Within r2SCAN, Co₃Ir₂Si₅ (cobalt iridium silicide) (space group No. 12) (under uniaxial strain of +0.8% in the [100] direction) is found to have a density of states N(E) averaged over approximately EF ± 0.2 eV of 0.463 states/eV per atom, an E(ε) − E(0) of 0.341 meV/atom and an axial stress under uniaxial loading (tensile positive) of 1.169 GPa.